{"compound": "Al monomer on Ta(110)", "method": "r²SCAN+rVV10", "shortest adatom–Ta bond length at the saddle point of the hop with the lowest activation energy [Å]": 2.63, "vertical distance above the clean surface's outermost atom at the saddle of the minimum-barrier hop [Å]": 2.07, "Bader charge at the saddle point for the most favorable hop [e]": 0.10, "Hirshfeld spin moment (absolute value) of the diffusing adatom at the top of the lowest hopping barrier [μ_B]": 0.00}